Zr$_3$Te$_2$S$_2$Cl$_4$ in P2
functional: r2SCAN with spin-orbit coupling
valley splitting at the valence band maximum (r2SCAN): 0.000 meV

NH4PBr3Cl in P-1
functional: r2SCAN+D4
V/N: 20 Å3/atom

In$_2$Eu in P6$_3$/mmc
functional: GGA-PBE
formation energy: -0.5 eV/atom

KFeOHF$_3$ in Pnma
functional: r²SCAN
largest local moment: 3.91 μB
net magnetization: 0.00 T
magnetic energy difference ΔE = E$_{other}$ − E$_{FM}$ (lowest-energy other order): -149 meV per magnetic atom

TaRbSe$_3$ in R3m
functional: r2SCAN+rVV10
V/N: 28 Å3/atom

lambda-LaBO$_3$, gap: HSE06, wavelength: 589, thickness: 500
functional: an independent-particle absorption spectrum (r2SCAN, shifted to HSE06's gap)
Abbe value: 57.4

NiSrBaPoO$_6$ in F$\bar{4}$3m
functional: r2SCAN+U
largest local moment: 1.63 μB
net magnetization: 0.00 T
magnetic energy difference ΔE = E$_{other}$ − E$_{FM}$ (lowest-energy other order): -88 meV per magnetic atom

NbNaN$_2$ in I4$_1$/amd
functional: HSE
calculated E$_g$: 0.4 eV

GdPt in I41/amd
functional: r²SCAN
formation energy: -1.2 eV/atom
experimental value: GdPt (phase not stated): formation enthalpy = -218.6 kJ/mol, or -1.133 eV/atom (298 K, high temperature calorimetry)

Mg$_3$I$_2$Cl$_4$ in C2/m
functional: r2SCAN+rVV10
net magnetization: 0.0 μB per atom

orthorhombic ReCoO4 in #65
functional: r2SCAN+U+rVV10
crystallographic density D$_x$: 8.08 g/cm³

CaLi$_2$GeO$_4$ in I$\bar{4}$2m
functional: HSE
calculated direct band gap: 6.22 eV
crystallographic density D$_x$: 3.64 g/cm³
energy above the convex hull of competing phases: -5 meV atom⁻¹